DFT results

monoclinic Ba4Hg2BiAsSb2 in #6 | PET-MAD-S 1.6 (machine-learned potential) | lowest optical phonon at the zone centre (negative if imaginary) 37.96 cm⁻¹
hexagonal NbIrCo in #194, at 4 GPa | PET-OMAD-S (machine-learned potential) | lowest optical phonon at the zone centre (negative if imaginary) 114.2 cm⁻¹
monoclinic CoPS4 in #12 | rVV10 | lowest optical phonon at the zone centre (negative if imaginary) 190.3 cm⁻¹
trigonal MgCdSSe in #156, +1% biaxial strain in the (0001) plane | r²SCAN | lowest optical phonon at the zone centre (negative if imaginary) 28.37 cm⁻¹ | mean electronic relative permittivity 4.824 | long-wavelength refractive index (mean over directions) 2.196
tetragonal CsZnTlH4 in #107 | r²SCAN | lowest optical phonon at the zone centre (negative if imaginary) -470.1 cm⁻¹
tetragonal Au4Si in #121 | r²SCAN | lowest optical phonon at the zone centre (negative if imaginary) 30.79 cm⁻¹
rhombohedral PbGe4SiN8 in #160 | PBEsol | lowest optical phonon at the zone centre (negative if imaginary) 81.75 cm⁻¹
Ti3Bi2 in R-3m | PBEsol | lowest optical phonon at the zone centre (negative if imaginary) 75.26 cm⁻¹